Simulation summary

[PBEsol] In2Ga2AlP5 (R3m): compression modulus = 76 GPa
[LDA] AlZn3 (R-3m), +3% biaxial strain in the (0001) plane (remark: doubtful): average electron speed at the Fermi level = 14.10 10⁵ m/s
[PET-OMAD-S (machine-learned potential)] YScAlN3 (P3m1), under uniaxial strain of +0.8% in the [1-100] direction: strain energy per atom = 0.615 meV atom⁻¹, axial stress under uniaxial loading (tensile positive) = 2.149 GPa
[OFR2] MgYScAl (F-43m): formation energy = -0.30 eV/atom
[r2SCAN+D3(BJ)-ATM] Ca3MgRh4N4 (I4/mmm): near-Fermi-level density of states (DOS, window half-width ≈ 0.4 eV) = 0.459 states/eV per atom, ΔH_mix relative to CaRhN (P4/mmm) and MgRhN (P4/mmm) = 44.30 meV atom⁻¹
[SCAN+rVV10] LiInGe2O6 (R3) (remark: doubtful: it includes the strain energy of another functional's geometry): formation energy = -1.92 eV/atom
[PBEsol] AgAlGeSe4 (I-4) (remark: doubtful): electron band mass = 0.16 mₑ
[SevenNet-l3i5 (machine-learned potential)] BaFeSeO6 (P312): compression modulus = 85 GPa
[r2SCAN] CaLaFe2C2 (Imma): near-Fermi-level density of states (DOS, window half-width ≈ 0.4 eV) = 0.833 states/eV per atom, highest Gamma-point phonon wavenumber of the calculated cell = 595.4 cm^-1, ΔH_mix relative to CaFeC (P4/nmm) and LaFeC (P4/nmm) = 14.30 meV atom⁻¹
[r2SCAN] Rh10SnPb (C2/m): near-Fermi-level density of states (DOS, window half-width ≈ 0.4 eV) = 1.182 states/eV per atom, highest Gamma-point phonon wavenumber of the calculated cell = 223.8 cm^-1, ΔH_mix relative to Rh5Sn (Cmmm) and Rh5Pb (Cmmm) = 2.289 meV atom⁻¹
[PBEsol] Ca2Tl3Al (Cm): lowest optical-branch frequency at the BZ center (negative for an imaginary mode) = 30.61 cm^-1
[N12-SX] RbO2Cl (Cmcm), +0.5% biaxial strain in the (001) plane: computed minimum direct band gap = 4.847 eV
[vdW-DF2] 1T-NbTe2 (P-3m1): near-Fermi-level density of states (DOS, window half-width ≈ 0.2 eV) = 0.830 states/eV per atom, average electron speed at the Fermi level = 3.317 10⁵ m/s
[optB88-vdW] GaAl2BP4 (P3m1) (remark: without LO-TO splitting): highest phonon wavenumber at q = 0 (without LO–TO splitting) = 685 cm^-1
[PBEsol+D3(BJ)] BaMgZnGa2 (I-4m2), under uniaxial strain of +1% in the [110] direction: average volume per atom = 22.0 Å³ per atom
[RS-DDH] In3AsS3 (Cm), under uniaxial strain of +4.5% in the [001] direction: computed minimum direct band gap = 1.086 eV
[AM05] CaTl2Te4 (Cccm): near-Fermi-level density of states (DOS, window half-width ≈ 0.4 eV) = 0.232 states/eV per atom
[HSE06] TiFeB2 (Amm2) (remark: without LO-TO splitting): highest phonon wavenumber at q = 0 (without LO–TO splitting) = 838 cm^-1
[PBEsol] Cu3MoAs2 (P-4m2): lowest optical-branch frequency at the BZ center (negative for an imaginary mode) = 68.41 cm^-1
[DD-RSH-CAM] LiCuAl2S4 (I-4), in the unit cell of LiCuAl2Se4: computed electronic band gap = 4.20 eV
[HSE06] LaNiAl4Ge2 (R-3m): average volume per atom = 19.5 Å³ per atom
[r2SCAN] BaLaIr (P3m1): average volume per atom = 39.1 Å³ per atom
[PBEsol] Ga4BSb5 (I-4m2): G_H = 33.34 GPa, E_Hill = 83.97 GPa, single-crystal elastic constant C11 = 102.5 GPa, single-crystal elastic constant C12 = 30.29 GPa, single-crystal elastic constant C13 = 40.97 GPa, single-crystal elastic constant C33 = 93.71 GPa
[MACE-MPA-0 (machine-learned potential)] Rb2GeClBr3 (Immm): lowest optical-branch frequency at the BZ center (negative for an imaginary mode) = -124.2 cm^-1